Q: What does r2SCAN meta-GGA give for the (001) surface plane of CoNi$_{2}$ in No. 71 (7.3 Å thick film)?
A: The net magnetic moment μ is 1.10 μB/atom.